β-Si3N4(0001) with 6.0 NH2 and 6.0 NH per nm², etch step (*N)2(*NH)Si(CH3) + HCl(g) → (*N)2(*NH)SiCl + CH4(g) (HCl replacing CH3), 1.50 nm² cell by r²SCAN+rVV10 (remark: this method missed its lab check on barriers; a higher saddle may lie on the way; a proton is already shared or passed in the adsorbed state; the saddle may be that of another motion) → forward barrier from the adsorbed state 1.99 eV, maximum energy increase from any state to any later state along the reaction path, counting desorption 1.99 eV
amorphous Ga-Zn mixed oxide with a molar Ga-to-Zn ratio of 2:1, O atom (bonded to 2 Ga and 1 Zn; 3.61 Å from the defect) at an O vacancy with one H 2.3 Å away (charge -1; as H on metal; the missing O was bonded to 2 Ga and 1 Zn; the metals nearest to the vacant site are Zn at 1.2 Å, Ga at 1.7 Å, Ga at 2.5 Å, Ga at 3.0 Å and Ga at 3.1 Å) by LAK on r²SCAN geometries (remark: such values missed their lab check; a learned potential made the glass; metals trap two of the electrons) → ¹⁷O quadrupolar coupling constant C_Q 4.75 MHz
gaseous WCl5(OSiMe3), name: pentachloro(trimethylsiloxo)tungsten by binary-encounter-Bethe (BEB) theory on G0W0 levels//ωB97X-D3(BJ) (remark: not checked against measurements) → σ_ion (total, electron impact, 12 eV) 0.835 Å², σ_ion (total, electron impact, 15 eV) 4.97 Å², σ_ion (total, electron impact, 20 eV) 13.9 Å², σ_ion (total, electron impact, 30 eV) 25.8 Å², σ_ion (total, electron impact, 50 eV) 34.9 Å², σ_ion (total, electron impact, 70 eV) 36.5 Å²
Pd substituting for one Si atom at a depth of 2.3 Å in Mo/Si-terminated tetragonal MoSi2(110) by r²SCAN+rVV10 on rescaled rev-vdW-DF2 geometries (remark: the same calculation in rev-vdW-DF2 missed its lab check on pure metals) → Pd-for-Si substitution energy vs. solid palladium and silicon 2.39 eV, ΔE_seg (this site minus the equivalent site at 4.5 Å depth) -0.20 eV
amorphous oxide with a metal composition of In:Ga:Zn = 3:1:1, O atom (bonded to 3 In; 3.45 Å from the defect) at an O vacancy holding two H (charge 0; as two H on metals; the missing O was bonded to 4 In; nearest metals In at 2.1 Å, In at 2.2 Å, In at 2.4 Å, In at 2.6 Å and In at 3.8 Å) by HSE06 on r²SCAN geometries (remark: such values missed their lab check; a learned potential made the glass; the structure isn't a minimum in HSE06) → ¹⁷O quadrupolar coupling constant C_Q 5.87 MHz
atomic Co adsorbed on Co/Si-terminated CoSi(100) precovered with 15.4 Si per nm², lateral cell area: 1.56 nm² by rev-vdW-DF2 (remark: the surface itself rearranges; the layer is metastable) → total net Bader charge summed over the adsorbate atoms -0.56 e, ΔΦ (after minus before adsorption) -0.01 eV, highest-frequency harmonic mode of the adsorbate 262 cm⁻¹
AlGa7As8 in F-43m, Zr incorporated on the Ga sublattice (Zr_Ga), ordered alloy, 24g site, 4 As nearest neighbours at a mean 2.46 Å, under the growth conditions most favourable to the defect, Δμ_Zr = -2.46 eV, Δμ_Ga = -0.69 eV by r²SCAN with HSE06 band edges (remark: not checked against measurements) → formation energy in the +1 charge state with the Fermi level at the valence band maximum 1.51 eV, formation energy in the 0 charge state with the Fermi level at the valence band maximum 2.61 eV, formation energy in the -1 charge state with the Fermi level at the valence band maximum 4.29 eV, ΔHf (EF = E_VBM + Eg/2) 2.25 eV
InP in F-43m, substitutional Se on the P site at the P-core 90° Shockley partial, Burgers vector 1/6⟨112⟩, line along ⟨110⟩, glide plane (111), core structure: glide set, with the double-period reconstruction, one defect per 16.7 Å of line by DFT-r2SCAN → distance between Se and its closest neighboring atom at the core, charge +1 2.73 Å, q_Löwdin(Se) at the dislocation core, defect charge q = +1 -0.21 e, distance of the lowest-energy site from the dislocation core centre, charge state +1 5.0 Å, excess Voronoi volume, in the undecorated dislocation core, of the lowest-energy site for defect charge +1 2.6 %
HfF4 (-111) surface, reaction Hf* + 4 F* + 2 Si(CH3)3(OCH3)(g) → Hf vacancy + HfF2(OCH3)2(g) + 2 SiF(CH3)3(g) at a top Hf atom (originally bonded to 6 F), A = 1.78 nm² per surface cell by RPBE//r²SCAN+rVV10 (remark: r2SCAN+rVV10 missed its lab check on which materials etch) → overall reaction energy per removed atom 0.84 eV
a single Ag adatom on Pt(111) under 3% of biaxial compression by transition-state theory on RPBE with r²SCAN+rVV10's prefactor (remark: not checked against measurements; only a scale, as the barrier is under 3 kT) → Γ_hop per path in the easiest direction at 100 °C 1.2e+11 s⁻¹, Γ_hop per path in the easiest direction at 250 °C 2.5e+11 s⁻¹, Γ_hop per path in the easiest direction at 400 °C 3.6e+11 s⁻¹
Zn at the Σ27 (115) symmetric tilt grain boundary (tilt axis [1-10]) in fcc Cu, Γ = 1/1.00 atoms/nm² by DFT-r2SCAN (remark: this method missed its lab check) → E_seg at the most favorable segregation site, relative to a substitutional site in bulk Cu (negative if bound) -0.10 eV
a shorted capacitor of polar (Pca21) Hf0.5Zr0.5O2 (001) between Ti-ended TiN(111) electrodes, 8 cation planes thick, ordered alloy, rock-salt TiN strained to fit the film, abrupt single-domain model, polarization counted from cubic fluorite, with W in place of the metal of the electrode's first plane at its top interface, at the bottom electrode by LDA on r²SCAN+rVV10 geometries (remark: the same calculation in r2SCAN+rVV10 missed its lab check; includes any change in the interface's bonding) → n-type SBH difference between polarization states (away from minus toward the electrode) 0.47 eV
the reaction MoOCl3* → MoOCl2* + Cl* on Mo(110) precovered with 7.1 CH3 per nm², 1.12 nm² cell by RPBE//rev-vdW-DF2 (remark: the barrier may be too high, as the path starts above the reactants' lowest state; the saddle has no imaginary mode on a rigid slab; the layer rearranges into a higher form than its reference, and a lower one may exist; an earlier saddle may be higher) → transition-state energy referenced to the vapour-phase reactant 1.19 eV, ETS(covered) − ETS(clean), both relative to the gas phase 4.20 eV
CoSi2 in Fm-3m, (210) surface, fluorite-type structure, 15.4 Å slab, relaxed in the 1×1 cell, cut between atomic planes 0.59 Å apart, with Co outermost on one side and Si on the other, on the side cut with Co outermost, for the Si atom 1.20 Å below the outermost atom by DFT-r2SCAN (remark: r2SCAN probably overstates the clean faces' magnetism) → z − z_bulk (z along the outward surface normal) 0.09 Å, in-plane shift Δr∥ from the bulk lattice site 0.23 Å, Bader effective charge Q 0.53 e, minimum Si-Co distance 2.202 Å
the transition state of the gas-phase ligand exchange RuH3(O)F + SiH4 → RuH4(O) + SiH3F, singlet path by ωB97X-D3(BJ) → incipient Si–F bond distance 1.86 Å, MBO of the forming Si–F bond 0.54
alpha-Al2O3, F–Zn complex (F_O–Zn_Al), charge -1, spin 1/2, about C1 symmetry, nucleus: Al with 5 O at 1.83 to 2.00 Å, 3.27 Å from the atom with the most spin by DD-PBE0 on HSE06 geometries (remark: this charge is never the stable one; the sign means little, as η is near 1) → aluminum-27 nuclear quadrupole coupling eQV_zz/h -3.36 MHz